Compound & Space group & Case & Method & Remark & Result & lab value \\
\hline
NaNi4As3(1 0 1) & P4/mmm, No. 123 & no spin & DFT (r2SCAN) & - & surface energy 0.71 J/m2 & - \\
AcCoC2 & Amm2, No. 38 & - & DFT (r2SCAN) & - & V/N 14.6 A^3/atom & - \\
Ba7Sr8TaO4(O2)14 & P1, No. 1 & - & DFT (r2SCAN) & - & ρ 5.13 g cm⁻³; energy relative to competing phases 108 meV atom⁻¹; E_coh per atom 4.76 eV atom⁻¹ & - \\
Ba7SrRu16O48 & P-31m, No. 162 & - & DFT (r2SCAN) & - & ρ 5.35 g cm⁻³; energy relative to competing phases 2 meV atom⁻¹; E_coh per atom 5.18 eV atom⁻¹ & - \\
Cu2CdSnSeS3 & Cm & interstitial Li & the study of a defect (r2SCAN, against HSE06's band edges) & - & defect formation energy E_f (EF at midgap, most favorable chemical potentials) 0.72 eV; ΔEf of the interstitial (EF at mid-gap, μ of the pure element) -1.20 eV & - \\
BiSc3Te2 & Immm, No. 71 & - & r2SCAN, quasi-harmonic to first order & - & r2SCAN-calculated average linear thermal expansivity at T = 300 K 14.3 10⁻⁶/K; mean αL (r²SCAN, 300–1000 K) 15.0 10⁻⁶/K; Grüneisen γ (300 K, r²SCAN) 1.75; r2SCAN thermal pressure coefficient at 300 K 2.72 MPa/K & - \\
Cu24Ti3Mo4TcSe32 & I-42m & - & DFT (r2SCAN) & - & B0 38 GPa & - \\
Zn2Sn2Sb3P(1 1 0) & C2, No. 5 & - & DFT (r2SCAN) & may be polar & surface energy 0.59 J/m2 & - \\
NaLa3GeMo3O16 & P-4, No. 81 & - & hybrid DFT (HSE06) & - & V/N 13.8 A^3/atom & - \\
ScCo2 & Fd-3m, No. 227 & - & DFT (r2SCAN) & - & net spin moment 0.70 Bohr magnetons per atom & - \\
Cd4Se3S & Pmn2_1, No. 31 & N at the S position (NS) & the study of a defect (r2SCAN+rVV10, against HSE06's band edges) & - & defect formation energy E_f (EF at midgap, most favorable chemical potentials) 2.83 eV & - \\
BiScSe3 & P2_1/m, No. 11 & neutral Se vacancy defect (VSe), Se-rich & DFT (r2SCAN) & - & formation energy 1.50 eV & - \\
Ti4MnSb2 & I4/mcm, No. 140 & - & DFT (r2SCAN) & - & formation enthalpy -0.46 eV atom⁻¹ & - \\
Ca2Al7(10-17) & R-3m, No. 166 & - & DFT (LDA) & - & surface energy 0.99 J/m2 & - \\
LiNi3AlO5(1 0 -1) & C2/m, No. 12 & - & r2SCAN+U & - & surface energy 1.17 J/m2 & - \\
SrGa2As2O7 & R32, No. 155 & - & HSE06+D3 & - & calculated band gap 5.38 eV & - \\
Ca3SnSe4 & R-3m & - & hybrid DFT (HSE06) & - & calculated minimum direct band gap 2.06 eV; calculated band gap including spin-orbit coupling 1.99 eV & - \\
inverse spinel NiFe2O4 & Imma, No. 74 & - & hybrid DFT (HSE06) & - & calculated minimum direct band gap 3.12 eV; ρ 5.38 g cm⁻³; energy relative to competing phases -42 meV atom⁻¹ & NiFe2O4 (inverse spinel, Fd-3m): density 5.26 g/cm³ \\
Ta16AgC8As7 & P-6m2, No. 187 & - & DFT (r2SCAN) & - & formation enthalpy -0.60 eV atom⁻¹ & - \\
low clinoenstatite MgSiO3(0 1 0) & - & - & DFT (r2SCAN) & - & surface energy 1.21 J/m2 & - \\
L12-ordered CoNi3(1 1 0) & - & - & DFT (r2SCAN) & - & work function Φ 4.55 eV & - \\
InGeTe3 & P-31m, No. 162 & - & r2SCAN+rVV10 & - & ρ 5.94 g cm⁻³; energy relative to competing phases -25 meV atom⁻¹; E_coh per atom 3.11 eV atom⁻¹ & - \\
CaAg2 & P6_3/mmc, No. 194 & - & DFT (r2SCAN) & - & calculated band gap 0.00 eV & - \\
Ni3GeS & Pmc2_1, No. 26 & - & DFT (r2SCAN) & - & rigidity modulus 42 GPa; Young's modulus E 113 GPa & - \\